Calculated properties

Q: What does G0W0@r²SCAN (with r²SCAN's spin-orbit coupling added) give for CsMgS3Sc (space group Cmcm, #63)?
A: The smallest direct bandgap in single-shot GW (G₀W₀) with spin–orbit effects is 4.39 eV and the theoretical minimum direct gap minus fundamental gap from G0W0 with spin-orbit coupling is 0.27 eV.